Simulation summary

We ran optB88-vdW on CuRhCa3(001) (Pmmn) (6.5 Å film) (remark: doubtful: it includes the strain energy of another functional's geometry) and found that its surface energy per unit area is 0.64 J/m^2.

When CuAg4(100) (P4/nmm) (7.1 Å film) is calculated with r²SCAN, the theoretical E_gap is 0.00 eV.

When a neutral vacancy on the boron sublattice (6-fold site) in IrB3 (P-6m2) (72-atom cell) is calculated with GAM, the average DOS within approximately ±0.4 eV of the Fermi level is 0.409 states/eV per atom.

We ran r²SCAN on trigonal dilithium hexafluorozirconate(11-20) (10.0 Å film) and found that its E_vac − E_CBM is 2.17 eV.

When the (100) surface of Rb2SrSn2Se4 (C2/m) (7.9 Å film) is calculated with HSE, the ionization energy is 5.04 eV.

We ran r²SCAN+rVV10 on Mo4Se3Te5 (Pm) and found that its length of lattice vector a is 5.970 angstrom, its lattice parameter b is 3.453 angstrom and its unit-cell edge length c is 14.00 angstrom.

We ran MACE-MPA-0 (machine-learned potential) on zinc substituting for cobalt in PtCo2Y5 (Fmmm) (1 in 8) and found that its substitution energy E_sub is 0.08 eV.

We ran LDA on a neutral Sb vacancy (site 1 of 6) in InGa7As2Sb6 (P1) (32-atom cell, from the pure elements) (remark: doubtful: it includes the strain energy of another functional's geometry) and found that its energy of formation is 3.07 eV.

We ran MACE-MPA-0 (machine-learned potential) on Heusler AlNi2Sc(110) (4.2 Å film) and found that its surface energy per unit area is 1.25 J/m^2.

When the (11-20) surface of Sc4InGaN2 (P-6m2) (6.4 Å film) is calculated with HISS, the theoretical E_gap is 0.00 eV.

As measured, U2N3 (Ia-3) has a formation enthalpy of -169.4 kcal/mol (298 K, dissociation pressure). We ran r²SCAN on diuranium trinitride (P-3m1) (remark: doubtful: it includes the strain energy of another functional's geometry) and found that its ΔE_f is -1.71 eV atom⁻¹.

When PdMoHf2(110) (Fm-3m) (6.9 Å film) is calculated with GGA-PBEsol, the work function Φ is 4.38 eV.

We ran vdW-DF on H substituting for O (site 2 of 3) in ZrMoO5 (C2/c) (1 in 20) and found that its theoretical largest energy gap near the Fermi level is 2.053 eV and its theoretical HOMO-LUMO gap is 0.478 eV.

We ran GGA-PBEsol on Au5Sc(10-10) (P-62m) (4.3 Å film) (remark: doubtful) and found that its average DOS within approximately ±0.2 eV of the Fermi level is 0.611 states/eV per atom.

When the (110) surface of GaInAs2 (Pmc21) (7.2 Å film) is calculated with HSE, the surface energy per unit area is 0.48 J/m^2.

When AlGaTa4C2(11-20) (P-6m2) (6.2 Å film) is calculated with r²SCAN, the work function Φ is 3.78 eV.